With r2SCAN+rVV10, we obtain for a substitutional manganese impurity at the silver site (Mn_Ag) in AgGa2Se4 (No. 111) (1 out of 4) a density of states within about 0.4 eV of the Fermi energy of 0.368 states/eV per atom, a spin polarization around the Fermi energy of 16.07 %, a net μ_spin per cell of 3.864 Bohr magnetons and a largest single-site spin moment (m_max) of 4.268 Bohr magnetons.

With DFT-r2SCAN, we obtain for a substitutional antimony impurity at the tellurium site (Sb_Te) (site 2 of 3) in Cd3SeTe2 (No. 115) (1 out of 8) a ΔE_sub of 1.7 eV.

Calculations on the (11-20) surface of Ba3Sr (P-6m2) (4.3 Å film) with DFT-PBEsol yield a work function Φ of 2.4 eV.

Calculations on the (110) surface of FeSi (Pm-3m) (17.4 Å film) with DFT-PBEsol yield a γ_surf of 2.0 J/m^2.

With DFT-HSE06, we obtain for a FePt4(1 0 0) slab (No. 87) (thickness t = 6.1 Å) a work function Φ of 5.0 eV.

With DFT-r2SCAN, we obtain for neutral antisite aluminum on the hafnium sublattice (Al_Hf) in HfCrFeAl (No. 216) (supercell size: 32 atoms, reference: pure elements) (remark: doubtful) an energy of formation of 0.7 eV.

Calculations on InGaNAs (R3m) with DFT-HSE06 (remark: doubtful: it includes the strain energy of another functional's geometry) yield a heat of formation of 0.0 eV/atom.

Calculations on the (110) surface of MgPd2Ga (Fm-3m) (6.5 Å film) with r2SCAN-L yield a density of states within about 0.2 eV of the Fermi energy of 0.410 states/eV per atom.

Calculations on Pt substituting for Ag (12-fold site) in Ag3Cu4 (I4/mmm) (1 in 15) with mBEEF (remark: doubtful: it includes the strain energy of another functional's geometry) yield a ΔE_sub of 0.0 eV.

With DFT-HSE06, we obtain for the (100) surface of Sc4SiPS2 (I-4m2) (13.1 Å film) a theoretical Eg of 0.0 eV.

With DFT-HSE06, we obtain for a Cd2Zn3S4Se(1 0 0) slab (No. 44) (thickness t = 7.9 Å) an average nearest-neighbor distance ⟨dNN⟩ of 2.358 Å, a slab thickness d between the centres of the outermost atoms of 6.508 Å and a shortest interatomic distance of 2.292 Å.

Calculations on Zr8Se3S (Imm2) with DFT-r2SCAN (remark: doubtful: the average over energy may be far from the value at the Fermi level itself, and can even change the other way) yield a density of states within about 0.4 eV of the Fermi energy of 0.555 states/eV per atom.

Calculations on a ScCoH3(1 0 0) slab (No. 63) (thickness t = 3.4 Å) with DFT-PBEsol yield a slab thickness d between the centres of the outermost atoms of 2.490 Å and a shortest interatomic distance of 1.571 Å.

With DFT (LDA), we obtain for a GaAlGe(1 1 0) slab (No. 216) (thickness t = 4.4 Å) (remark: doubtful: it includes the strain energy of another functional's geometry) a γ_surf of 0.9 J/m^2.

With DFT-r2SCAN, we obtain for CoPd3 (No. 166) a theoretical Eg of 0.0 eV.

With DFT-HSE06, we obtain for a neutral interstitial carbon atom (C_i) in CaCo3B2 (No. 191) (supercell size: 36 atoms, reference: pure elements) (remark: doubtful: it includes the strain energy of another functional's geometry) an energy of formation of 2.6 eV.